Compound & Space group & Case & Method & Remark & Result \\
\hline
CoNiSi2 & Pmc21 & neutral Si vacancy (next to 4 Co, 2 Ni and 2 Si), 32-atom cell & r²SCAN & - & density of states within about 0.4 eV of the Fermi level 0.388 states/eV per atom \\
TaSiAs & P4/nmm & Nb substituting for Ta, 1 in 8 & TPSS & - & density of states within about 0.4 eV of the Fermi level 0.247 states/eV per atom \\
Co3Ni4Cu3 & P3m1 & Pd substituting for Ni (site 3 of 4), 8.33% Pd & PBEsol & - & density of states within about 0.4 eV of the Fermi level 0.952 states/eV per atom; spin polarisation near the Fermi level -46.91 %; net spin moment of the cell 20.01 μB; largest spin moment on one atom 1.738 μB \\
rock-salt HfC & Fm-3m & - & rSCAN & doubtful & density of states within about 0.4 eV of the Fermi level 0.121 states/eV per atom \\
HfMn$_2$ & P6$_3$/mmc & - & PBEsol & - & density of states within about 0.4 eV of the Fermi level 1.242 states/eV per atom; spin polarisation near the Fermi level 11.21 %; largest spin moment on one atom 0.645 μB \\
WMoGe$_2$Si$_2$ & Amm2 & neutral point defect $\mathrm{W_{Mo}}$, simulation box of 36 atoms & PBE & - & density of states within about 0.4 eV of the Fermi level 0.203 states/eV per atom \\
PbCdTe$_2$ & R$\bar{3}$m & point defect $\mathrm{I_{Te}}$, 1/14 substitution & LDA & doubtful & density of states within about 0.4 eV of the Fermi level 0.166 states/eV per atom \\
CoPt3Ge2Si2 & Pm & neutral Co-on-Si antisite (6-fold site), 32-atom cell & PBE & - & density of states within about 0.4 eV of the Fermi level 0.394 states/eV per atom; spin polarisation near the Fermi level -23.80 %; net spin moment of the cell 2.854 μB; largest spin moment on one atom 2.010 μB \\
TaNb$_2$C$_3$ & P2/m & neutral point defect $\mathrm{V_{Ta}}$, simulation box of 24 atoms & PBE & - & density of states within about 0.4 eV of the Fermi level 0.318 states/eV per atom \\
TaNb$_3$Mo$_2$ & P$\bar{3}$m1 & - & rSCAN & - & density of states within about 0.4 eV of the Fermi level 0.829 states/eV per atom \\
gray tin (Sn) & - & - & PBEsol & - & density of states within about 0.4 eV of the Fermi level 0.088 states/eV per atom; highest zone-centre vibration of the computed cell 184.0 cm⁻¹ \\
WMoB$_4$ & P$\bar{6}$m2 & vanadium atom occupying a W lattice site, x_V = 16.7% & PW91+SOC & - & density of states within about 0.4 eV of the Fermi level 0.291 states/eV per atom \\
ThCr2B6 & Immm & - & r²SCAN+rVV10 & - & density of states within about 0.4 eV of the Fermi level 0.367 states/eV per atom \\
GeSi3 & R-3 & - & PBE+D2 & - & density of states within about 0.4 eV of the Fermi level 0.138 states/eV per atom \\
thiospinel CuTi$_2$S$_4$ & Fd$\bar{3}$m & - & PBE & doubtful & density of states within about 0.4 eV of the Fermi level 0.479 states/eV per atom \\
Nb$_2$P$_2$SeS & Imm2 & - & PBE & - & density of states within about 0.4 eV of the Fermi level 0.497 states/eV per atom \\